Crystal  Case  Theory  Remark  Result
S substituting for Al at the coincidence interface of NiAl(110) with N-terminated wurtzite AlN(000-1)  substituting on the most open Al site, one solute atom per 0.93 nm², matched at 8:11 surface cells, rotated by 12.4°, AlN strained by 3.7% and -2.7%  DFT (r2SCAN)  not checked against measurements; an idealized interface, with no sites tried inside the AlN  segregation energy from a substitutional site in bulk NiAl (negative if bound) -1.67 eV
W occupying a Ni site at the coincidence-site-lattice Σ9 (221)[1-10] symmetric tilt boundary in CsCl-type NiAl  1 solute atom per 0.74 nm²  RPBE  not checked against measurements  segregation energy from a substitutional site in bulk NiAl (negative if bound) (most stable site) -0.64 eV
Ti substituting for Ni at the coincidence interface of NiAl(110) with Ta-terminated WC-type TaN(0001)  1 solute per 1.51 nm², 13:20 surface unit cell match, twist angle 16.1°, TaN strain 1.5% and -0.6%  RPBE  not checked against measurements; an idealized interface, with no sites tried inside the TaN  segregation energy from a substitutional site in bulk NiAl (negative if bound) (most stable site) -1.05 eV